Q: What does harmonic transition-state theory on optB88-vdW//rev-vdW-DF2 give for the reaction Hhfac* → hfac* + H* on Ru(0001) (Hhfac: hexafluoroacetylacetone (enol), hfac: hexafluoroacetylacetonate) (remark: the same calculation in rev-vdW-DF2 missed its lab check on barriers)?
A: The log10 of the forward rate coefficient in s⁻¹ at 200 °C is 6.4, the log10 of the forward rate coefficient in s⁻¹ at 300 °C is 7.6, the log10 of the forward rate coefficient in s⁻¹ at 400 °C is 8.4, the lg(k_rev/s⁻¹) at 300 °C, site-normalised, unit coverages is 2.7 and the log₁₀ of the surface reaction probability per collision from the gas phase at 300 °C is 0.0.